{"formula": "(0001) surface of α-quartz SiO₂ bearing 9.7 geminal silanols per nm²", "case": "one impact of a neutral 25 eV Ar atom, incident along the normal, aimed at a point 0.1 Å from the highest Si atom, on a line that passes 1.36 Å from O at the top and 1.42 Å from O 0.2 Å below the top, slab at 0 K, depths below the host's highest atom, negative above it", "xc": "r2SCAN molecular dynamics", "remark": "the total energy wasn't well conserved; one trajectory, not a mean", "instantaneous slab kinetic energy (t = 60.6 fs) [eV]": 10.79, "instantaneous slab kinetic energy (t = 84.6 fs) [eV]": 9.33, "instantaneous slab kinetic energy (t = 108.6 fs) [eV]": 9.79, "instantaneous slab kinetic energy (t = 132.6 fs) [eV]": 9.37, "instantaneous slab kinetic energy (t = 156.2 fs) [eV]": 11.16, "instantaneous slab kinetic energy (t = 197.2 fs) [eV]": 9.13}
{"formula": "4H-SiC", "case": "Al at the Si position (AlSi), 4H polytype, charge 0, spin 1/2, on the hexagonal site of Si, about C1 symmetry, nucleus: C with 4 Si at 1.89 to 1.90 Å, 6.25 Å from the atom with the most spin", "xc": "r2SCAN on HSE06 geometries", "remark": "the cell is far too small for this state; sensitive to the k-mesh", "atomic spin population (Voronoi partitioning) [electrons]": 0.039}
{"formula": "HfO₂-on-SiO₂ dielectric stack on the (110) surface of silicon", "case": "O atom (bonded to 2 Si at 1.63 to 1.64 Å with an angle of 136°; 5.8 Å from the defect's centre; 1.5 Å into the amorphous SiO2 from the SiO2/HfO2 interface nearest the channel's lower face) at interstitial H (charge +1; 0.2 Å into the amorphous SiO2 from the SiO2/HfO2 interface nearest the channel's lower face) in a stack", "xc": "r2SCAN ΔSCF on HSE06 geometries", "remark": "atoms' shifts narrowly missed their lab check; one small model of the interface", "O 1s core-level shift relative to the same atom in the defect-free structure [eV]": 0.10}
{"formula": "Ge–Ge bond oxidation in GeH(GeH₃)₂-GeH₃ (a germanium cluster model) by H₂SO₅ in aqueous solution", "case": "3 extra explicit H2O, preassociated etchant at 1 mol/L, concerted oxidation", "xc": "PBE0-D3(BJ)/SMD//B3LYP-D4", "remark": "this method missed its lab check; the change with temperature is unreliable; B3LYP-D4 and ωB97M-V disagree, so the saddle may be misplaced; ωB97M-V's barriers for Ge and SiGe are far above those from measured etch rates", "log10 of the Eyring rate constant per bond (s⁻¹) at 80 °C and 1 M preassociated etchant": -5.7, "log10 of the Eyring rate constant per bond (s⁻¹) at 130 °C and 1 M preassociated etchant": -4.5}
{"formula": "hexagonal MoC", "sg": "P6̄m2", "case": "cleavage on the (11-20) plane, structure type WC, layer spacing d = 1.46 Å at the cleavage plane, two Mo–C-terminated surfaces", "xc": "r2SCAN meta-GGA", "traction at a rigid opening displacement of 0.15 Å [GPa]": 33.5, "traction at a rigid opening displacement of 0.3 Å [GPa]": 52.1, "traction at a rigid opening displacement of 0.45 Å [GPa]": 60.0, "traction at a rigid opening displacement of 0.54 Å [GPa]": 61.0, "traction at a rigid opening displacement of 0.6 Å [GPa]": 60.5, "traction at a rigid opening displacement of 0.8 Å [GPa]": 54.7}
{"formula": "amorphous In-Ga oxide (In:Ga = 1:5)", "case": "In atom (bonded to 6 O; 2.54 Å from the defect) at interstitial H (charge +1; as a hydroxyl; nearest metals Ga at 2.3 Å, Ga at 2.5 Å, In at 2.5 Å, Ga at 2.6 Å and Ga at 3.0 Å)", "xc": "LAK on r2SCAN geometries", "remark": "such values missed their lab check, which had only other elements; a learned potential made the glass", "¹¹⁵In nuclear quadrupole coupling constant (C_Q) [MHz]": 70}
{"formula": "polar o-phase (Pca21) ZrO₂ (001) film with 6 layers of metal ions and vacuum on both sides", "case": "polar direction c, 1×2 lateral cell, positive face capped with 2 OH⁻ and negative face with 2 H⁺, 2 Dy atoms on the Zr sublattice and 1 vacant O site per 53 Å² cell, dopants confined to the outermost cation layer of the negative-polarity face", "xc": "r2SCAN on r2SCAN+rVV10 geometries", "remark": "not checked against measurements", "solution energy per Dy, taking up bixbyite Dy₂O₃ and giving off monoclinic ZrO₂ [eV per Dy]": -0.302}
{"formula": "additional B atom in a-Ti₃₅Si₂₂N₄₃", "case": "in one cell, at the most stable site, with nearby atoms N 1.46, Ti 2.08, Ti 2.37, Ti 2.47 Å away", "xc": "r2SCAN meta-GGA", "remark": "a most stable site has a host atom moved to another place, and a lower one may have been missed; a learned potential made the glass", "lowest of the three B vibrational frequencies with host atoms fixed [1/cm]": 416, "second-highest of the three vibrational frequencies of B in the frozen host [1/cm]": 500, "wavenumber of the highest of three localised boron modes in a rigid host [1/cm]": 903}
{"formula": "(Mg, Ti) co-doped layered hexagonal AlN with 16.7% Mg and 16.7% Ti on the cation sites, layers held flat", "case": "on a wurtzite-phase (0001) template at +2% epitaxial strain, single quasirandom Al₃₂Mg₈Ti₈N₄₈ supercell", "xc": "DFT (PBEsol)", "remark": "the same calculation in HSE06 missed its lab check", "computed energy gap (counting any defect levels) [eV]": 0.41}
{"formula": "Mn_4 on clean Si(100)-p(2×2) with buckled dimers", "case": "lowest-energy structure found, unreacted with the surface", "xc": "rev-vdW-DF2", "remark": "the same calculation in r2SCAN+rVV10 missed its lab check; its magnetic state differs between methods; the flat form isn't level", "per-atom atomization energy of the supported cluster, to free atoms and the bare surface [eV]": 3.11}
{"formula": "monoclinic ZrO2", "sg": "P21/c", "case": "Fe migration by the interstitial mechanism, path: the lowest for long-range travel along one line, charge +3", "xc": "HSE06 hybrid DFT", "remark": "a change of spin could lower the barrier; not checked against measurements", "migration barrier Em [eV]": 3.06}
{"formula": "pristine GaN(101̄0)", "case": "Cl atom (bonded to Ga of the surface) of reacted SiCl4 (split into Cl3Si (on Ga and N) and Cl (on Ga)), adsorbed at a surface density of 1.01 × 10¹⁴ per cm²", "xc": "r2SCAN on r2SCAN+rVV10 geometries", "remark": "other products may be lower", "atoms-in-molecules (AIM) charge on Cl in the ground state [e]": -0.61, "Bader charge of Cl with the core hole (hole charge included) [e]": 0.08, "ΔN_Bader of the adsorbate (core-hole state minus ground state, overestimates charge transfer)": 0.26}
{"formula": "amorphous In-Ga-O with In:Ga = 1:2", "case": "O atom (bonded to 3 Ga; 2.82 Å from the defect) at an O vacancy holding one H (charge -1; as H on metal; the missing O was bonded to 3 Ga; nearest metals Ga at 1.6 Å, In at 2.2 Å, Ga at 2.3 Å, Ga at 2.9 Å and Ga at 3.4 Å)", "xc": "HSE06 on r2SCAN geometries", "remark": "such values missed their lab check; a learned potential made the glass; metals trap two of the electrons, and in HSE06 such forms are almost never as stable as charge +1", "¹⁷O C_Q [MHz]": 5.11}
{"formula": "antipolar Hf₀.₅Zr₀.₅O₂, orthorhombic, SG 61 (Pbca)", "case": "in-plane lattice fixed to the polar phase's (011) plane at +3% biaxial strain, most stable orientation of this phase, one Hf₁₆Zr₁₆O₆₄ special quasirandom structure", "xc": "HSE06 on r2SCAN+rVV10 geometries", "remark": "not checked against measurements", "top of the occupied states relative to that of the polar orthorhombic Pca2_1 film, anion-aligned [eV]": -0.04, "conduction-band offset relative to the polar Pca21 film (anion-aligned) [eV]": -0.24}
{"formula": "bare (111)-oriented aluminum surface", "case": "surface Al atom (bonded to 9 Al, and to Si of the adsorbate; 0.3 Å above the adsorbate-free surface's top heavy atom) beside intact adsorbed SiH2I2, adsorbed at a surface density of 0.91 × 10¹⁴ per cm²", "xc": "RPBE ΔSCF on r2SCAN+rVV10 geometries", "remark": "its lab check passed, but had no case like this", "EB(Al 2p3/2) (EF = 0, calibrated to one experimental line) [eV]": 72.65, "ΔBE(Al 2p3/2) vs. the substrate peak [eV]": 0.00}
{"formula": "the reactant complex of the gas-phase abstraction Ti(N(CH3)2)2Cl2 + H → Ti(N(CH3)2)2Cl + HCl", "case": "doublet", "xc": "ωB97X-D3(BJ)", "relative entropy at 298 K and 1 bar (vs. separated reactants) [J/(mol K)]": -96.7, "Ti–H distance for the extra bond between the two reactants [Å]": 1.74, "Ti-H Mayer bond order (extra bond between the reactants)": 0.70, "N–H distance for the extra bond between the two reactants [Å]": 1.82, "N-H Mayer bond order (extra bond between the reactants)": 0.20, "sum of Hirshfeld charges on the atoms of the first reactant [e]": 0.06}
{"formula": "O vacancy near the interface of SiO₂ on Si₀.₅Ge₀.₅(001) strained to Si", "case": "5.7 Å into the amorphous SiO2 from interface 1, total charge 0, reaction: Si-Si + H2 → Si-H + H-Si", "xc": "HISS + transition-state theory with a kT/h prefactor", "remark": "one path at one site in one model; the reactants have a lower arrangement; not checked against measurements", "log10 of the ZPE-corrected forward rate constant in s⁻¹ at 125 °C": -9.3, "log10 of the ZPE-corrected forward rate constant in s⁻¹ at 400 °C": 0.0}
{"formula": "C54-TiSi₂(111) surface step SiH₃CH₃(a) → SiH₂CH₃(a) + H(a) (Si-terminated, 10.3 CH₃/nm² preadsorbed)", "case": "slab cell with a surface area of 1.36 nm²", "xc": "r2SCAN+rVV10//rev-vdW-DF2", "remark": "the same calculation in rev-vdW-DF2 missed its lab check on clean surfaces' barriers; the layer has a lower arrangement that the search missed; the barrier may be too high, as the path starts above the reactants' lowest state; the surface itself rearranges; counts from the reactant's rearranged layer; may include a further rebuilding of the surface", "energy of the activated complex relative to the reactant in the gas phase [eV]": 2.06}
{"formula": "β-Si3N4(0001) with 6.0 NH2 and 6.0 NH per nm²", "case": "etch step (*N)2(*NH)Si(SH) + HF(g) → (*N)2(*NH)SiF + H2S(g) (HF replacing SH), 1.50 nm² cell", "xc": "HSE06-D3(BJ)//r2SCAN+rVV10 with a ωB97M-V cluster correction", "remark": "r2SCAN+rVV10 missed its lab check on barriers", "forward barrier from the adsorbed state [eV]": 2.16}
{"formula": "HfZrO4", "sg": "Pc", "case": "Al on Hf's site next to interstitial H, polar orthorhombic phase, Hf and Zr in alternate (001) planes, charge +1, spin 1/2, about C1 symmetry, nucleus: Zr with 7 O at 2.04 to 2.29 Å, 2.28 Å from the atom with the most spin", "xc": "r2SCAN on HSE06 geometries", "remark": "a lower, rearranged state exists; the isotropic part lacks core polarization; in a test radical the isotropic part was over 25% off the all-electron value", "axial hyperfine parameter b of ⁹¹Zr (defined by A∥ = a + 2b) [MHz]": -0.18}
{"formula": "hydroxylated m-HfO₂(1̄11) surface (OH coverage: 2.3 nm⁻² terminal, 2.3 nm⁻² bridging)", "case": "band of the symmetric C-H stretch of CH2 bonded to two C (mixed with the symmetric C-H stretch of CH3 bonded to C; one mode per cell) at the reacting site after the step O-H* + Si(nPr)Cl3 → O-Si(nPr)Cl2* + HCl, 1.3 nm² per periodic cell", "xc": "r2SCAN+rVV10", "remark": "such values missed their lab check in r2SCAN+rVV10; the product may have lower forms", "harmonic frequency [1/cm]": 3012, "ν_anh (Morse estimate) [1/cm]": 2882, "harmonic wavenumber after deuteration (H → D) [1/cm]": 2190}
{"formula": "reaction Ru(C2H5)Cp(CO)2* + H* → Ru(C2H5)(CO)2* + CpH* on Ru(10-11)", "xc": "harmonic transition-state theory on RPBE//rev-vdW-DF2", "remark": "the saddle is only one stage's, and another may be higher; DFT didn't follow the whole path", "log10(kf/s⁻¹) at 200 °C, per site at unit coverages": 4.3, "log10(kf/s⁻¹) at 300 °C, per site at unit coverages": 5.9, "log10(kf/s⁻¹) at 400 °C, per site at unit coverages": 7.1, "300 °C reverse rate constant per site at unit coverages, log10(k/s⁻¹)": -1.4}
{"formula": "H/Si₀.₅Ge₀.₅(100)-(2×1) (1 H per dimer atom) + HF (2.4 nm⁻²)", "case": "recoil ejection of F from the surface, fluorine at the very top of the slab, attached through 1 F–Si bond, recoiling perpendicularly outward, 0 K, 1.22 nm² cell", "xc": "r2SCAN meta-GGA", "remark": "not checked against measurements", "ΔE for removal of neutral F to infinity (all atoms frozen) [eV]": 6.70}
{"formula": "Ir(111) with no preadsorbed species", "case": "band of the Ir-H stretch of IrH bonded to 9 Ir (one mode per cell) at the reacting site after the step H2O → OH* + H* (H2O dissociates at a bond to H), 1.0 nm² per periodic cell", "xc": "r2SCAN+rVV10", "remark": "the product may have lower forms", "avg. bond length (stretching bonds) [Å]": 1.600, "Cartesian force constant of the bonded pair projected onto the bond axis [eV/Å²]": 15.7}